(11-20)-oriented CaSnTeO6 surface (P312), film 7.9 angstroms in thickness | DFT (PBEsol) | surface formation energy: 1.4 J/m2
(11-20)-oriented CsCrTe2 surface (R-3m), film 6.2 angstroms in thickness | HSEsol (remark: doubtful: it includes the strain energy of another functional's geometry) | surface formation energy: 0.4 J/m2
ZnTa2O6 (zinc tantalate) (P4_2/mnm), (100) surface plane, film 7.1 angstroms in thickness | vdW-DF3-opt2 (remark: doubtful: it includes the strain energy of another functional's geometry) | surface formation energy: 1.2 J/m2
Sc2SeS (R3m), (11-20) surface, 5.5 Å film | hybrid DFT (HSE06) (remark: doubtful: it includes the strain energy of another functional's geometry) | surface formation energy: 1.1 J/m2
(110)-oriented Sc8RuCu2 surface (C2/m), film 4.5 angstroms in thickness | r²SCAN+SOC | surface formation energy: 1.4 J/m2
(10-11)-oriented Ag2Cu2In surface (R-3m), film 10.0 angstroms in thickness | HSE12s (remark: doubtful: it includes the strain energy of another functional's geometry) | surface formation energy: 0.5 J/m2
(101)-oriented W4Rh5Zn surface (P4/mmm), film 5.4 angstroms in thickness | SevenNet-l3i5 (machine-learned potential) | surface formation energy: 2.4 J/m2
(001)-oriented PdAg2 surface (Pnma), film 18.1 angstroms in thickness | DFT (r2SCAN) | surface formation energy: 1.2 J/m2
(110)-oriented Pt5Ag surface (P4/mmm), film 5.9 angstroms in thickness | hybrid DFT (HSE06) (remark: doubtful: it includes the strain energy of another functional's geometry) | surface formation energy: 1.8 J/m2
VPd3 (P63/mmc), (0001) surface, 8.8 Å film | DFT (r2SCAN) | surface formation energy: 1.6 J/m2
(10-10)-oriented Ca3STe2 surface (P6_3/mmc), film 11.0 angstroms in thickness | PBEsol+D3(BJ) (remark: doubtful: the cells may differ in a second way, such as a distortion that only some of them made, so their differences needn't come from the stated change) | surface formation energy: 1.4 J/m2
(10-10)-oriented Hf2NbC3 surface (P-3m1), film 11.1 angstroms in thickness | r²SCAN+SOC (remark: doubtful: it includes the strain energy of another functional's geometry) | surface formation energy: 3.7 J/m2
(100)-oriented CaAl2Te4 surface (P4/nbm), film 12.0 angstroms in thickness | r²SCAN+D4 (remark: doubtful: it includes the strain energy of another functional's geometry) | surface formation energy: 0.3 J/m2
(100)-oriented Ag2CuInS4 surface (I-4), film 11.2 angstroms in thickness | DFT-LDA (remark: doubtful: it includes the strain energy of another functional's geometry) | surface formation energy: 0.6 J/m2
(010)-oriented TaNb2W2Mo surface (Amm2), film 9.0 angstroms in thickness | SCAN+rVV10 (remark: doubtful: it includes the strain energy of another functional's geometry) | surface formation energy: 3.1 J/m2
LaAuZn2Ge (I4mm), (100) surface, 4.2 Å film | AM05 (remark: doubtful: it includes the strain energy of another functional's geometry) | surface formation energy: 1.4 J/m2
(110)-oriented CoNiCuAl3 surface (P4mm), film 8.1 angstroms in thickness | DFT-LDA (remark: doubtful: it includes the strain energy of another functional's geometry) | surface formation energy: 1.9 J/m2
(010)-oriented M'-gadolinium orthotantalate surface, film 16.4 angstroms in thickness | SevenNet-0 (machine-learned potential) | surface formation energy: 0.6 J/m2
MgHf4Zn5 (P4/mmm), (110) surface, 6.9 Å film | DFT (r2SCAN) | surface formation energy: 1.6 J/m2
(10-10)-oriented AgCuNiSn surface (R-3m), film 6.3 angstroms in thickness | PET-OMat-S (machine-learned potential) | surface formation energy: 1.0 J/m2
half-Heusler TiNiGe (F-43m), (110) surface, 7.9 Å film | DFT (PBEsol) | surface formation energy: 2.4 J/m2
(010)-oriented Sn5Se4 surface (P2_1/c), film 8.5 angstroms in thickness | DFT (PBEsol) | surface formation energy: 0.4 J/m2
(010)-oriented TiRuSi surface (Pnma), film 5.9 angstroms in thickness | hybrid DFT (HSE06) (remark: doubtful: it includes the strain energy of another functional's geometry) | surface formation energy: 2.8 J/m2
TaW2Mo (F-43m), (110) surface, 6.7 Å film | DFT (PBEsol) | surface formation energy: 3.4 J/m2
ZrTi4Fe5 (P4/mmm), (110) surface, 4.2 Å film | EAM (force field) | surface formation energy: 1.9 J/m2
(110)-oriented TiPdNiAl surface (F-43m), film 8.5 angstroms in thickness | DFT (PBEsol) | surface formation energy: 1.8 J/m2
UReB4 (Cmmm), (010) surface, 13.9 Å film | MS1 (remark: doubtful: it includes the strain energy of another functional's geometry) | surface formation energy: 2.8 J/m2
TiTa2 (I4/mmm), (110) surface, 9.3 Å film | DFT (PBEsol) | surface formation energy: 2.3 J/m2
(100)-oriented ScAl2Si surface (I-4m2), film 5.8 angstroms in thickness | HISS (remark: doubtful: it includes the strain energy of another functional's geometry) | surface formation energy: 1.3 J/m2
(110)-oriented La2RhSn4 surface (Amm2), film 8.1 angstroms in thickness | HSE12s (remark: doubtful: it includes the strain energy of another functional's geometry) | surface formation energy: 1.0 J/m2
(0001)-oriented CrRh2 surface (P6_3/mmc), film 12.7 angstroms in thickness | PET-OMat-S (machine-learned potential) | surface formation energy: 1.5 J/m2
(100)-oriented anti-K2NiF4-type K4OBr2 surface, film 7.7 angstroms in thickness | r²SCAN+D4 | surface formation energy: 0.2 J/m2